When Na-Y co-doped h-BN-like ZnO (4.17% Na, 4.17% Y of cation sites), constrained to be planar (zero stress, one Zn44Na2Y2O48 special quasirandom structure (SQS)) is calculated with r2SCAN+rVV10, the mean Bader charge on Zn atoms is 1.30 e, the mean Bader charge on Na atoms is 0.85 e, the mean Bader charge on Y atoms is 2.16 e and the mean Bader charge on O atoms is -1.32 e.
We ran HISS on W_Hf in ferroelectric orthorhombic HfO2 (total spin moment of 0 μB in the +2 charge state and 1 μB in the +1 charge state) (remark: this method missed its lab check) and found that its (+2/+1) double donor level above the valence band is 3.35 eV and its (+2/+1) double donor level below the conduction band is 3.62 eV.
We ran r2SCAN+rVV10 on SnO (P4/nmm) (litharge structure, in tension along [001], other stresses relaxed) and found that its lateral strain in the [100] direction at 1% elongation is -0.1 %, its lateral strain in the [100] direction at 2.5% elongation is -0.2 %, its lateral strain in the [100] direction at 5% elongation is -0.3 %, its lateral strain in the [100] direction at 5.6% elongation is -0.3 %, its lateral strain in the [100] direction at 6.2% elongation is -0.4 % and its lateral strain in the [100] direction at 7.5% elongation is -0.4 %.
When a Ge dangling bond (backed by two Ge and one O) near the interface of GeO2 on Ge(001) (0.9 Å into the Ge from interface 1, total charge 0, reaction: Ge• + HF → Ge-F + H) is calculated with r2SCAN meta-GGA (remark: one path at one site in one model; a route with other bond changes is lower; an end point may not be fully relaxed; more than one step, with one saddle converged; not checked against measurements), the ΔE_TS vs. DB⁰ + HF(g) is 1.39 eV.
When the gas-phase ion-pair formation e⁻ + Cu(thd)2 → Cu(thd)⁺ + thd⁻ + e⁻ (thd: 2,2,6,6-tetramethyl-3,5-heptanedionato) is calculated with B2GP-PLYP-D3(BJ)//ωB97X-D3(BJ) (remark: not checked against measurements), the thermodynamic threshold energy at 0 K is 8.13 eV.
When a Hf atom (bonded to 4 N, and to O of the surface) of intact adsorbed Hf(NEt2)4 on (0001) face of ruthenium with 25% of its hcp hollows filled by oxygen in a 2×2 superstructure (surface coverage 0.57 nm⁻²) is calculated with r2SCAN ΔSCF on r2SCAN+rVV10 geometries (remark: not checked against measurements; less sure for a transition metal in a compound), the core-level Hf 4f7/2 binding-energy shift (relative to Hf bonded to 4 N in gaseous Hf(NEt2)4, after adding the adsorbate-free surface's work function) is 0.40 eV, the initial-state part of the Hf 4f7/2 shift (relative to Hf bonded to 4 N in gaseous Hf(NEt2)4, after adding the adsorbate-free surface's work function) is 2.03 eV and the final-state (screening) part of the Hf 4f7/2 shift (relative to Hf bonded to 4 N in gaseous Hf(NEt2)4, after adding the adsorbate-free surface's work function) is -1.63 eV.
We ran r2SCAN meta-GGA on a Si vacancy with added H near the interface of HfO2 on Si(001) (3.1 Å into the Si from interface 1, the upper (001) face of Si against HfO2) (remark: one site in one model; a metastable level in HSE06; the passivant doesn't stay bonded at the defect; includes a wider rearrangement of the stack; the defect moves or rebonds away from this site; its depth differs with its charge; the same calculation in HSE06 missed its lab check) and found that its E(+1/0) − E_V, with E_V of Si is 0.30 eV.
We ran HSE06 hybrid DFT on interstitial H in amorphous In-W-Zn oxide (In:W:Zn = 3:1:2) (155-atom sample no. 5) (remark: a learned potential made the glass; not checked against measurements; the RPA puts such levels lower in energy) and found that its conduction band minimum minus the (+1/-1) transition level from the lowest formation energy over sites in each charge state (only the hydride included for -1) is -0.30 eV and its E_c − E(+1/-1), lowest-energy site for each charge state is 0.44 eV.
When Ti-site Ir in amorphous TiSi (sample mean, one value per site) is calculated with PBEsol on r2SCAN geometries (remark: not checked against measurements; a learned potential made the glass; some hops differ from the host atom's; sites were chosen for an easy hop of the host's atom), the energy gained on bringing a Ti vacancy from far away to a neighbouring site is -0.41 eV and the activation energy of the vacancy hop relative to that of Ti itself (difference in barriers minus vacancy binding) is 0.12 eV.
When the band of the Ge-H stretch of GeH bonded to Ge and two Si (one mode per cell) at the reacting site before the step O-H* + SiMe3(NMe2) → O-SiMe3* + HNMe2 on Si0.5Ge0.5(100) bearing OH at the Si end and H at the Ge end of each dimer, zigzagging along the dimer row (computational cell 1.2 nm² in area) is calculated with r2SCAN+rVV10 (remark: one random arrangement of the alloy), the harmonic vibrational frequency is 2035 cm⁻¹, the ν_anh (Morse estimate) is 1954 cm⁻¹ and the harmonic frequency of the deuterated isotopologue (D replacing H) is 1449 cm⁻¹.
When an O atom (bonded to 1 In and 2 Ga; 2.89 Å from the defect) at interstitial H (charge -1; as H on metal; nearest metals Ga at 1.6 Å, Zn at 1.8 Å, Ga at 2.8 Å, Ga at 2.9 Å and Ga at 3.0 Å) in amorphous phase of In-Ga-Zn-O with 1:4:1 cation stoichiometry is calculated with HSE06 on r2SCAN geometries (remark: such values missed their lab check; a learned potential made the glass; usually not the lowest form at this charge), the oxygen-17 quadrupolar coupling C_Q is 6.01 MHz.
When a slab model of the orthorhombic Pca21 Hf0.5Zr0.5O2 (001) surface (free-standing, 6 cation layers) (c-axis polarization, Hf and Zr occupying alternate planes, 1×2 lateral cell, adsorbed F⁻ on the positive face and F on O sites on the negative face, each at a coverage of 3 per 53 Å²) is calculated with r2SCAN+rVV10 (remark: not checked against measurements; includes the effect of the field from its faces' net charge; it may have no barrier to the lower form; rough, as the bare film leaves this phase; only metastable), the surface charge-pair formation energy E_f with respect to the clean film (per pair, HF in, H2O out, favorable if negative) is -2.439 eV.
We ran rev-vdW-DF2//r2SCAN+rVV10 on GaMe3 adsorbed on Si(100)-(2×1), with one Br on each dimer atom (coverage 0.85 per nm², reacted: split into GaC2H6Br (with Br from the surface, unbound) and CH3 (on Si), 1 Ga-C bond opened) (remark: not checked against measurements; other products may be lower) and found that its reactive adsorption energy relative to the gas-phase molecule (negative = exothermic) is -1.25 eV.
When one Cl atom on free-standing monolayer h-BN with a four-atom hole (one N and its three neighbours) whose 6 rim atoms each carry one H (where it lands) is calculated with r2SCAN+rVV10 (remark: within the noise), the 3rd highest harmonic vibrational frequency of the guest (sheet fixed) is 20 cm⁻¹.
When an In atom (with a share of the trapped electrons; neighbours O at 2.11, 2.12, 2.17 and 2.17 Å; nearest metal In at 2.94 Å; 1.87 Å from the defect) at an O vacancy (charge 0; the missing O was bonded to 2 In and 1 Ga; nearest metals In at 1.3 Å, In at 1.9 Å, Ga at 2.6 Å, Zn at 3.1 Å and In at 3.9 Å) in amorphous phase of In-Ga-Zn-O with 4:1:1 cation stoichiometry is calculated with r2SCAN meta-GGA (remark: such values missed their lab check, which had only other elements; a learned potential made the glass), the ¹¹⁵In nuclear quadrupole coupling constant (C_Q) is 165 MHz and the EFG tensor asymmetry is 0.63.
When an O atom (bonded to 1 In and 3 Zn; 2.98 Å from the defect) at interstitial H (charge -1; as H on metal; nearest metals Zn at 1.6 Å, Zn at 1.8 Å, Zn at 2.5 Å, In at 2.9 Å and Zn at 3.3 Å) in amorphous In-Zn-O with In:Zn = 1:2 is calculated with LAK on r2SCAN geometries (remark: such values missed their lab check; a learned potential made the glass; usually not the lowest form at this charge; the sign means little, as η is near 1), the oxygen-17 quadrupolar coupling C_Q is -0.60 MHz.
When an ordered monolayer of the phosphonic acid C11H25O4P (R-PO(OH)2 → RPO3H* + ½ H2, R = 11-hydroxyundecyl) on clean Ag(111) single-crystal surface (4.63 molecules/nm², 1 per cell) is calculated with optB88-vdW on rev-vdW-DF2 geometries (remark: this kind of calculation missed its lab check; such changes were mostly too negative; noisy by about 0.05 eV), the ΔWF upon coating is -0.30 eV.
We ran binary-encounter-Bethe (BEB) theory on Hartree-Fock orbitals with an ωB97M-V threshold on gaseous BMe2(hfac) (name: (hexafluoroacetylacetonato)dimethylborane) (remark: not checked against measurements) and found that its electron impact energy at maximum σ_ion is 100 eV.
We ran HISS on Al_Ti in anatase TiO2 (I4_1/amd) (total spin moment of 1 μB in the 0 charge state and 0 μB in the -1 charge state) (remark: the same atoms are lower as another defect; such values missed their lab check) and found that its PL band width W(0 K) for electron capture by the 0 state is 0.71 eV.
We ran binary-encounter-Bethe (BEB) theory on G0W0 levels//ωB97X-D3(BJ) on gaseous SiPh(OMe)2 (name: dimethoxo(phenyl)silicon) (remark: not checked against measurements) and found that its Maxwell-averaged electron ionisation rate coefficient ⟨σv⟩ at T_e = 2 eV is 1e-15 m³/s, its Maxwell-averaged electron ionisation rate coefficient ⟨σv⟩ at T_e = 3 eV is 6.7e-15 m³/s, its Maxwell-averaged electron ionisation rate coefficient ⟨σv⟩ at T_e = 5 eV is 3.9e-14 m³/s and its Maxwell-averaged electron ionisation rate coefficient ⟨σv⟩ at T_e = 10 eV is 1.9e-13 m³/s.
When (Ca, Hf)-codoped w-AlN with Ca on 16.7% and Hf on 16.7% of cation sites (film orientation (0001), biaxial strain 0%, one Al32Ca8Hf8N48 SQS, switching path: uniform, via layered hexagonal) is calculated with DFT (PBEsol) (remark: not checked against measurements), the activation barrier for ferroelectric switching is 273.0 meV per formula unit, the energy of the switched state relative to the initial state, with the dopant sites unchanged is -14.4 meV per formula unit and the spontaneous polarization P_s (half the switched charge along c) is 111.3 μC/cm2.
When an O vacancy holding one H in amorphous In-La oxide (In:La = 5:1) (E_F = E_CBM, μ referenced to ½O2 and ½H2) is calculated with HISS (remark: a learned potential made the glass; not checked against measurements), the standard deviation of the defect formation energy across sites (q = +1) is 0.28 eV.
When a single rhodium atom in place of Si in the top plane of the Ru/Si-terminated CsCl-type RuSi (110) surface is calculated with BEEF-vdW on rescaled rev-vdW-DF2 geometries (remark: the same calculation in rev-vdW-DF2 missed its lab check on pure metals), the Rh-for-Si substitution energy vs. solid rhodium and silicon is 1.65 eV and the impurity segregation energy, E(this site) − E(same site type 4.2 Å deep) is -0.50 eV.
We ran r2SCAN meta-GGA on an O atom (bonded to 2 In and 2 Zn; 3.80 Å from the defect) at an O vacancy (charge 0; the missing O was bonded to 1 Ga and 3 Zn; nearest metals Zn at 1.2 Å, Ga at 1.9 Å, Zn at 2.3 Å, Zn at 2.6 Å and Zn at 3.6 Å) in amorphous In-Ga-Zn oxide (In:Ga:Zn = 2:1:2) (remark: such values missed their lab check; a learned potential made the glass) and found that its oxygen-17 quadrupolar coupling C_Q is -1.26 MHz and its EFG tensor asymmetry is 0.83.